Computed values

Calculations on titanium disulfide (space group R-3m) with the study of doping limits (r2SCAN+rVV10, against HSE06's band edges) yield an n-type dopability limit below the conduction-band minimum (CBM) of -0.45 eV, a p-type dopability limit above the valence band edge of 0.32 eV and a minimum of the electron and hole doping limits of -0.45 eV. Calculations on AgCu2PSe4 (space group I-42m) with the study of doping limits (r2SCAN, against HSE06's band edges) yield an n-type dopability limit below the conduction-band minimum (CBM) of 0.81 eV, a p-type dopability limit above the valence band edge of -0.75 eV and a minimum of the electron and hole doping limits of -0.75 eV. With the study of doping limits (r2SCAN, against HSE06's band edges), we obtain for Sc(SH)S (space group I41md) an n-type dopability limit below the conduction-band minimum (CBM) of 1.20 eV. With the study of doping limits (r2SCAN, against HSE06's band edges), we obtain for BaHfSeS2 (space group Pnma) an n-type dopability limit below the conduction-band minimum (CBM) of -0.55 eV. Calculations on MgCdZn3Se5 (space group R3m) with the study of doping limits (r2SCAN+rVV10, against HSE06's band edges) yield an n-type dopability limit below the conduction-band minimum (CBM) of -0.16 eV. With the study of doping limits (r2SCAN, against HSE06's band edges), we obtain for Sr8Ga16S31 (space group P1) an n-type dopability limit below the conduction-band minimum (CBM) of 0.89 eV, a p-type dopability limit above the valence band edge of 0.47 eV and a larger of the n-type and p-type doping limits of 0.89 eV. With the study of doping limits (r2SCAN+rVV10, against HSE06's band edges), we obtain for InGa2Sb3 (space group Cc) an n-type dopability limit below the conduction-band minimum (CBM) of -0.34 eV and a p-type dopability limit above the valence band edge of -0.83 eV. Calculations on ScO2 (space group C2/m) with the study of doping limits (r2SCAN, against HSE06's band edges) yield an n-type dopability limit below the conduction-band minimum (CBM) of 2.45 eV and a p-type dopability limit above the valence band edge of 0.29 eV. Calculations on GeSi7 (space group R-3m) with the study of doping limits (r2SCAN, against HSE06's band edges) yield an n-type dopability limit below the conduction-band minimum (CBM) of -1.21 eV and a p-type dopability limit above the valence band edge of -1.59 eV. With the study of doping limits (r2SCAN+rVV10, against HSE06's band edges), we obtain for Mg3Hg2Se5 (space group I-4m2) an n-type dopability limit below the conduction-band minimum (CBM) of -0.22 eV, a p-type dopability limit above the valence band edge of 0.15 eV and a larger of the n-type and p-type doping limits of 0.15 eV. Calculations on Ca3TeSeS (space group P3m1) with the study of doping limits (r2SCAN+rVV10, against HSE06's band edges) yield an n-type dopability limit below the conduction-band minimum (CBM) of -1.21 eV, a p-type dopability limit above the valence band edge of -0.63 eV and a larger of the n-type and p-type doping limits of -0.63 eV. With the study of doping limits (r2SCAN, against HSE06's band edges), we obtain for silver thiophosphate (space group Pmn21) an n-type dopability limit below the conduction-band minimum (CBM) of 1.01 eV. Calculations on CuAlP2Se6 (space group R3) with the study of doping limits (r2SCAN+rVV10, against HSE06's band edges) yield an n-type dopability limit below the conduction-band minimum (CBM) of 1.39 eV. With the study of doping limits (r2SCAN+rVV10, against HSE06's band edges), we obtain for Tl3ScIn2Se6 (space group C2/m) an n-type dopability limit below the conduction-band minimum (CBM) of -0.42 eV. Calculations on HgCd3Te4 (space group I-42m) with the study of doping limits (r2SCAN+rVV10, against HSE06's band edges) yield an n-type dopability limit below the conduction-band minimum (CBM) of -0.10 eV and a p-type dopability limit above the valence band edge of -0.22 eV. With the study of doping limits (r2SCAN, against HSE06's band edges), we obtain for Li3CuGa2Al2Ge8N16 (space group Pm) an n-type dopability limit below the conduction-band minimum (CBM) of 0.65 eV, a p-type dopability limit above the valence band edge of 0.90 eV and a minimum of the electron and hole doping limits of 0.65 eV.